Calculated properties

When the 193Ir Mössbauer resonance in MgIrB (#187) is calculated with r2SCAN meta-GGA, the Ir Mössbauer ΔE<sub>Q</sub> is -1.53 mm/s, the electric field gradient V<sub>zz</sub> at Ir is -9.92 ×10²¹ V/m² and the Ir quadrupolar asymmetry parameter η<sub>Q</sub> is 0.00.
When the 193Ir Mössbauer spectrum of Sc3Ir2Zn3 (P-62m) is calculated with r2SCAN meta-GGA, the Ir Mössbauer ΔE<sub>Q</sub> is 3.37 mm/s, the electric field gradient V<sub>zz</sub> at Ir is 21.8 ×10²¹ V/m² and the Ir quadrupolar asymmetry parameter η<sub>Q</sub> is 0.00.
We ran r2SCAN meta-GGA on the 193Ir Mössbauer resonance in LaIr<sub>3</sub>Si<sub>2</sub> (#191) and found that its Ir Mössbauer ΔE<sub>Q</sub> is 1.64 mm/s, its electric field gradient V<sub>zz</sub> at Ir is 10.0 ×10²¹ V/m² and its Ir quadrupolar asymmetry parameter η<sub>Q</sub> is 0.62.
When the 197Au Mössbauer resonance in Ba<sub>3</sub>Au<sub>2</sub>Ge<sub>2</sub> (#71) is calculated with r2SCAN meta-GGA, the Au Mössbauer ΔE<sub>Q</sub> is 3.45 mm/s, the electric field gradient V<sub>zz</sub> at Au is 31.4 ×10²¹ V/m² and the Au quadrupolar asymmetry parameter η<sub>Q</sub> is 0.46.
We ran r2SCAN meta-GGA on the 197Au Mössbauer resonance in Ag<sub>5</sub>Au<sub>2</sub>Zn (#55) and found that its Au Mössbauer ΔE<sub>Q</sub> is -0.46 mm/s, its electric field gradient V<sub>zz</sub> at Au is -4.31 ×10²¹ V/m² and its Au quadrupolar asymmetry parameter η<sub>Q</sub> is 0.02.
We ran r2SCAN meta-GGA on the 197Au Mössbauer resonance in CsRbAu<sub>2</sub>Hg<sub>2</sub> (#164) and found that its Au Mössbauer ΔE<sub>Q</sub> is 1.87 mm/s, its electric field gradient V<sub>zz</sub> at Au is 17.6 ×10²¹ V/m² and its Au quadrupolar asymmetry parameter η<sub>Q</sub> is 0.00.
When the 197Au Mössbauer spectrum of Cs6Au2I3Cl (C2/m) is calculated with r2SCAN+rVV10, the Au Mössbauer ΔE<sub>Q</sub> is -0.19 mm/s, the electric field gradient V<sub>zz</sub> at Au is -1.77 ×10²¹ V/m² and the Au quadrupolar asymmetry parameter η<sub>Q</sub> is 0.03.
We ran r2SCAN meta-GGA on the 197Au Mössbauer resonance in Sr<sub>2</sub>Pt<sub>2</sub>Au (#15) and found that its Au Mössbauer ΔE<sub>Q</sub> is -2.75 mm/s, its electric field gradient V<sub>zz</sub> at Au is -25.7 ×10²¹ V/m² and its Au quadrupolar asymmetry parameter η<sub>Q</sub> is 0.20.
When the 193Ir Mössbauer resonance in NaIr<sub>2</sub>Ga<sub>2</sub> (#127) is calculated with r2SCAN meta-GGA, the Ir Mössbauer ΔE<sub>Q</sub> is -5.90 mm/s, the electric field gradient V<sub>zz</sub> at Ir is -37.0 ×10²¹ V/m² and the Ir quadrupolar asymmetry parameter η<sub>Q</sub> is 0.46.
We ran r2SCAN meta-GGA on the 193Ir Mössbauer resonance in SrIrCuGa (#160) and found that its Ir Mössbauer ΔE<sub>Q</sub> is 3.47 mm/s, its electric field gradient V<sub>zz</sub> at Ir is 22.5 ×10²¹ V/m² and its Ir quadrupolar asymmetry parameter η<sub>Q</sub> is 0.00.
When the 193Ir Mössbauer spectrum of Y3MgIr2 (P4/mmm) is calculated with r2SCAN meta-GGA, the Ir Mössbauer ΔE<sub>Q</sub> is -0.78 mm/s, the electric field gradient V<sub>zz</sub> at Ir is -5.07 ×10²¹ V/m² and the Ir quadrupolar asymmetry parameter η<sub>Q</sub> is 0.00.
We ran r2SCAN meta-GGA on the 197Au Mössbauer resonance in LiYb<sub>4</sub>AuO<sub>8</sub> (#65) and found that its Au Mössbauer ΔE<sub>Q</sub> is 3.18 mm/s, its electric field gradient V<sub>zz</sub> at Au is 30.0 ×10²¹ V/m² and its Au quadrupolar asymmetry parameter η<sub>Q</sub> is 0.00.
We ran r2SCAN meta-GGA on the 197Au Mössbauer resonance in Ca<sub>8</sub>AuSn<sub>2</sub> (#12) and found that its Au Mössbauer ΔE<sub>Q</sub> is -0.56 mm/s, its electric field gradient V<sub>zz</sub> at Au is -5.29 ×10²¹ V/m² and its Au quadrupolar asymmetry parameter η<sub>Q</sub> is 0.19.
When the 197Au Mössbauer spectrum of Zr2TiAu (Ama2) is calculated with r2SCAN meta-GGA, the Au Mössbauer ΔE<sub>Q</sub> is 0.12 mm/s, the electric field gradient V<sub>zz</sub> at Au is 1.03 ×10²¹ V/m² and the Au quadrupolar asymmetry parameter η<sub>Q</sub> is 0.94.
We ran r2SCAN+rVV10 on the 197Au Mössbauer spectrum of Au2(SeO3)2(SeO4) (Cmc21) and found that its Au Mössbauer ΔE<sub>Q</sub> is -0.41 mm/s, its electric field gradient V<sub>zz</sub> at Au is -3.78 ×10²¹ V/m² and its Au quadrupolar asymmetry parameter η<sub>Q</sub> is 0.38.
When the 197Au Mössbauer resonance in Sr<sub>6</sub>Pd<sub>3</sub>Au (#11) is calculated with r2SCAN meta-GGA, the Au Mössbauer ΔE<sub>Q</sub> is -1.57 mm/s, the electric field gradient V<sub>zz</sub> at Au is -14.8 ×10²¹ V/m² and the Au quadrupolar asymmetry parameter η<sub>Q</sub> is 0.01.